Simulation summary

Task: estimate the r2SCAN result for MgAl2SiN4 (space group Pmn21) (temperature: 300, grain: 20).
Answer: lattice thermal conductivity along [001] at 300 K obtained by solving the BTE with r2SCAN force constants 105.72 W/(m·K)

Q: What does AMSET without the carriers' screening of phonons (r2SCAN's bands fitted to HSE06's, with spin-orbit coupling) give for Sn<sub>5</sub>TeS<sub>4</sub> (space group Cmc2<sub>1</sub>) (temperature: 600, bands: hse06, carriers: holes, doping: 19)?
A: The Seebeck coefficient calculated with AMSET at 600 K and a hole concentration of 10¹⁹ cm⁻³ is 316 μV/K, the AMSET power factor S²σ at optimal hole doping at 600 K is 4.8 μW/(cm K²), the p-type PF_max (AMSET, best axis, 600 K) is 8.5 μW/(cm K²), the thermoelectric power factor (PF) anisotropy ratio, best/worst axis, with hole doping optimized for the best axis (AMSET, T = 600 K) is 4.1 and the dimensionless figure of merit at 600 K, optimized over hole concentration, for an assumed phonon thermal conductivity is 0.24.

Task: estimate the r2SCAN+rVV10 result for TiWO4 (space group Cmcm).
Answer: enthalpy of formation -2.7 eV atom⁻¹

Q: What does r2SCAN give for MnKSe<sub>2</sub> (space group R-3m)?
A: The cell volume per atom is 24 A^3/atom.

Task: estimate the r2SCAN result for In<sub>4</sub>S<sub>5</sub> (space group I4/m) (wavelength: 633, thickness: 10).
Answer: a* 3, b* -17, chroma C* 17, solar absorptance of a flat surface 55 %, T<sub>vis</sub> (daylight, 10 nm thick film) 78 % and energy width of the hyperbolic regime 0.00 eV

Q: What does r2SCANh give for In<sub>14</sub>O<sub>15</sub> (space group Cm)?
A: The density is 5.94 g/cc and the energy above the lowest-energy combination of other phases is 50 meV per atom.

Q: What does r2SCAN+rVV10 give for Si<sub>3</sub>As<sub>4</sub>O<sub>12</sub> (space group C2)?
A: The K<sub>0</sub> is 29 GPa.

Task: estimate the HSE06 result for In<sub>4</sub>Rb<sub>9</sub>As<sub>7</sub> (space group P-1).
Answer: calculated E<sub>g</sub> 1.0 eV

Task: estimate the r2SCANh result for Sr4Mg3Zn5N8 (space group P3m1).
Answer: calculated lowest direct bandgap 2.01 eV, density 5.25 g/cc and energy above the lowest-energy combination of other phases 9 meV per atom

Task: estimate the HSE06 result for La<sub>2</sub>Si<sub>2</sub>As<sub>2</sub>P<sub>3</sub>H (space group P2<sub>1</sub>).
Answer: calculated lowest direct bandgap 0.86 eV

Q: What does HSE06 give for BiSnCs (space group P3m1)?
A: The calculated lowest direct bandgap is 0.28 eV.

Q: What does r2SCAN give for Zr<sub>6</sub>AlCaN<sub>8</sub> (space group R3m)?
A: The net spin moment is 0.0 μB/atom.

Q: What does r2SCAN+U give for V<sub>5</sub>CrFe<sub>4</sub>Na<sub>2</sub>O<sub>16</sub> (space group C222<sub>1</sub>)?
A: The density is 4.60 g/cc and the energy above the lowest-energy combination of other phases is 23 meV per atom.

Q: What does r2SCAN give for Ta<sub>3</sub>B (space group R-3c)?
A: The density is 14.50 g/cc, the cohesion energy is 7.66 eV atom⁻¹ and the total DOS at the Fermi energy is 0.825 per eV per atom.

Q: What does PBEsol give for L10 IrTa?
A: The K<sub>0</sub> is 300 GPa.

Task: estimate the r2SCAN+rVV10 result for TiScH<sub>4</sub> (space group P4/mmm).
Answer: rigidity modulus 80 GPa and tensile modulus 194 GPa

Q: What does HSE06 give for K2ZnV2O7 (space group P42/mnm)?
A: The calculated E<sub>g</sub> is 4.9 eV.

Q: What does r2SCAN give for Th4CN3 (space group Pm-3m)?
A: The cell volume per atom is 18 A^3/atom.

Task: estimate the AMSET without the carriers' screening of phonons (r2SCAN's bands fitted to HSE06's, with spin-orbit coupling) result for TaAu<sub>3</sub>Te<sub>4</sub> (space group P-43m) (temperature: 300, bands: hse06, carriers: holes, doping: 19).
Answer: Seebeck coefficient calculated with AMSET at 300 K and a hole concentration of 10¹⁹ cm⁻³ 226 μV/K, AMSET power factor S²σ at optimal hole doping at 300 K 15.7 μW/(cm K²), p-type PF_max (AMSET, best axis, 300 K) 15.7 μW/(cm K²), thermoelectric power factor (PF) anisotropy ratio, best/worst axis, with hole doping optimized for the best axis (AMSET, T = 300 K) 1.0 and dimensionless figure of merit at 300 K, optimized over hole concentration, for an assumed phonon thermal conductivity 0.37

Task: estimate the G₀W₀@r2SCAN result for Sc<sub>2</sub>PS (space group P4/mmm).
Answer: inelastic lifetime τ of 2 eV electrons in the G0W0 approximation 3.4 fs, inelastic mean free path of electrons at 2 eV from one-shot GW 1.1 nm, inelastic mean free path of electrons at 5 eV from one-shot GW 0.6 nm, quasihole lifetime at 2 eV from one-shot GW 16.3 fs and G0W0 hole inelastic mean free path at 2 eV 9.0 nm

Q: What does r2SCAN+U give for the (100) surface plane of spinel Ni<sub>2</sub>GeO<sub>4</sub>?
A: The surface energy per unit area is 1.7 J/m².

Q: What does HSE06 give for AlIrFeTi (space group F-43m)?
A: The calculated E<sub>g</sub> is 1.6 eV.

Task: estimate the HSE06+D3 result for GaTeCl (space group Pnnm).
Answer: calculated lowest direct bandgap 3.18 eV, calculated band gap with SOC 2.84 eV, density 4.64 g/cc and energy above the lowest-energy combination of other phases -45 meV per atom
Measurements on GaTeCl (phase not stated) find a density of 4.17 g/cm³.

Q: What does r2SCAN's bands fitted to HSE06's (with spin-orbit coupling) give for Zn2Ni3O8 (space group C2/m)?
A: The HSE06+SOC band gap of the bands used is 2.32 eV.